DFT results

At the optB88-vdW on rev-vdW-DF2 geometries level, an ordered monolayer of the alcohol C12H26O (R-OH → RO* + ½ H2, R = dodecyl) on (100) face of bare copper (areal density 3.94 nm⁻², 1-molecule supercell) (remark: not checked against measurements) shows a grafting energy per molecule from the vapour onto the ungrafted surface (favourable when negative) of -1.78 eV.
At the r²SCAN+rVV10 level, antipolar orthorhombic (Pbca) Hf0.5Zr0.5O2 with Sc on 9.38% of the cation sites and V on 9.38% of the cation sites (stress-free, one quasi-random Hf13Zr13Sc3V3O64 cell) (remark: not checked against measurements) shows a short lattice constant of the pseudocubic cell of 4.967 Å, a length of the middle pseudocubic axis of 5.038 Å and a longest pseudocubic axis of 5.203 Å.